Calculated properties

* LaNaOSe in R3m: HSE06@PBE calculated smallest direct gap 2.995 eV